| formula | space group | case | functional | remark | result | experiment |
|---|---|---|---|---|---|---|
| orthorhombic Ca$_2$IrO$_3$ | Immm | - | PBEsol | - | mean atomic volume 13 Å^3/atom | - |
| monoclinic GaBiSe | P2$_1$/m | - | HSE06+D3(BJ) | - | formation enthalpy -0.3 eV per atom | - |
| monoclinic Ag$_2$ZnSiSe$_4$ | Pc | - | PET-OMAD-S (machine-learned potential) | - | formation enthalpy -0.4 eV per atom | - |
| wolframite-type NiMoO$_4$ | - | uniaxial strain ε = -1.2% along [100] | HSE06 | not the ground state | mean atomic volume 11 Å^3/atom | - |
| tetragonal YAsV$_2$O$_8$ | I$\bar{4}$m2 | - | PBEsol | - | m$_e$* 1.42 m0 | - |
| trigonal CaMg$_2$Sb$_2$ | P$\bar{3}$m1 | - | PET-OMAD-S (machine-learned potential) | - | Hill shear modulus 26.56 GPa; Young's modulus E in the Hill approximation 65.18 GPa; single-crystal elastic constant C11 78.44 GPa; single-crystal elastic constant C12 27.06 GPa; single-crystal elastic constant C13 21.19 GPa; single-crystal elastic constant C33 65.10 GPa | - |
| tetragonal CaIr$_2$SiGe | I4mm | +2% biaxial strain in (100), no Poisson relaxation | HSE06 | - | density of states within about 0.2 eV of the Fermi energy 0.208 states/eV per atom; E$_{strain}$ 13.15 meV atom⁻¹; ⟨σ$_∥$⟩ (tension positive) 5.814 GPa | - |
| tetragonal LaRu$_2$Ga$_2$B | P4/mmm | - | SevenNet-l3i5 (machine-learned potential) | - | B$_0$ 123 GPa | - |
| orthorhombic Sn$_4$SiGe$_5$ | Imm2 | - | PBEsol | - | density of states within about 0.2 eV of the Fermi energy 0.091 states/eV per atom | - |
| K2GeBr4 | C2/m | - | r2SCAN | without LO-TO splitting | highest Γ-point phonon frequency 149 cm-1 | - |
| rhombohedral In$_5$As$_2$Sb$_3$ | R3m | biaxially strained by +1.5% in the (11$\bar{2}$0) plane | PBEsol | - | mean atomic volume 33 Å^3/atom | - |
| corundum-type Ti2O3 | R-3c | - | HSE06 | - | formation enthalpy -3.0 eV per atom | formation enthalpy -1570 kJ/mol (298 K) |
| rhombohedral In$_4$Ga$_3$P$_3$As$_4$ | R3m | - | r2SCAN | - | m$_e$* 0.04 m0 | - |
| rhombohedral Bi$_2$S$_3$ | R$\bar{3}$c | - | HSE06 | - | length of lattice vector a 7.227 angstrom; lattice parameter c 18.53 angstrom; volumetric mass density 6.112 g/cc; nearest-neighbor distance averaged over all atoms 2.744 angstrom; shortest Bi–neighbor distance in the first coordination shell 2.744 angstrom; largest Bi–ligand distance in the first coordination shell 2.897 angstrom | Bi2S3 (bismuthinite, Pnma): density 6.8 g/cm³ (specific gravity of mineral) |
| orthorhombic ScGa$_2$AlN$_4$ | Amm2 | uniaxial [100] strain of +1.5%, laterally clamped | HSE06 | - | computed E$_{gap}$ 3.5 eV | - |
| orthorhombic In$_3$As$_2$Sb | Pmn2$_1$ | - | r2SCAN | - | volumetric mass density 5.564 g/cc; nearest-neighbor distance averaged over all atoms 2.673 angstrom; length of lattice vector a 4.424 angstrom; b-axis lattice constant 13.32 angstrom; lattice parameter c 6.240 angstrom; avg. NN distance at the In site (4 neighbors) 2.713 angstrom | - |
| SnSbSe | Pmn21 | - | rev-vdW-DF2 | - | density of states within about 0.2 eV of the Fermi energy 0.448 states/eV per atom | - |
| trigonal Al$_6$PAs$_2$Sb$_3$ | P3m1 | biaxially strained by -0.75% in the (0001) plane | PBEsol | - | E$_{strain}$ 1.280 meV atom⁻¹; ⟨σ$_∥$⟩ (tension positive) -1.040 GPa | - |
| Sc3Au2Zn | P4/mmm | - | r2SCAN | - | formation enthalpy -0.7 eV per atom | - |
| Rb2I2BrCl | Cm | +2.25% shear strain between [001] and [010] | LDA | - | E$_{strain}$ 0.791 meV atom⁻¹; shear stress component 0.275 GPa | - |
| tetragonal Nb$_2$Co | I4/mmm | - | N12 | - | lowest q = 0 optical phonon frequency ν$_{opt}$ (minus sign if imaginary) 148.5 cm-1 | - |
| monoclinic PbCdSn$_2$Se$_4$ | P2/m | uniaxial strain ε = +0.75% along [100] | PBEsol | - | mean atomic volume 26 Å^3/atom | - |
| chalcopyrite CuTlSe$_2$ | - | - | B1WC | doubtful: the k-mesh, or the interpolation on it, may be too coarse | computed direct band gap 0.310 eV | - |
| monoclinic Mg$_2$S$_3$O | P2$_1$ | - | r²SCAN+D3(BJ)-ATM | - | mean atomic volume 16 Å^3/atom | - |